DFT results

Task: estimate the r2SCAN+rVV10 result for polar orthorhombic (Pca21) HfO2 with Gd on 6.25% of the cation sites, Sc on 6.25% of the cation sites and compensating vacancies on 3.12% of the O sites (stress-free, one quasi-random Hf28Gd2Sc2O62 cell, lowest unconstrained path found for polarization reversal in 32 formula units) (remark: not checked against measurements).
Answer: barrier height for polarization switching 38.0 meV per formula unit

Q: What does r2SCAN+rVV10 give for EtOH adsorbed on Ir(111), with a quarter layer of O in fcc hollows (2×2) (coverage 0.98 per nm², intact)?
A: The sum of the net atomic Bader charges over the adsorbate is 0.13 e and the ΔΦ_ads is -0.96 eV.

Task: estimate the LAK on r2SCAN geometries result for an In atom (bonded to 5 O; 1.80 Å from the defect) at an O vacancy (charge +2; the missing O was bonded to 2 In and 2 Zn; nearest metals In at 1.8 Å, Zn at 2.2 Å, Zn at 2.5 Å, In at 2.9 Å and Zn at 3.2 Å) in indium zinc oxide (amorphous, 1 In per 5 Zn) (remark: such values missed their lab check, which had only other elements; a learned potential made the glass).
Answer: ¹¹⁵In C_Q 209 MHz

Q: What does RPBE ΔSCF on r2SCAN+rVV10 geometries give for a Cl atom (in Cl2OP; bonded to P) of reacted POCl3 (split into Cl2OP (on Cu) and Cl (on Cu)) on Cu(111) (clean surface) (coverage = 1.14/nm2) (remark: not checked against measurements; other products may be lower)?
A: The ΔBE(Cl 2p3/2) vs. Cl bonded to P in POCl3(g) (adsorbate-free surface work function Φ added) is -3.45 eV.